## HgInGaTe4 in #82
PBE results
calculated maximum gap around the Fermi energy: 0.607 eV
calculated energy gap between occupied and unoccupied states: 0.607 eV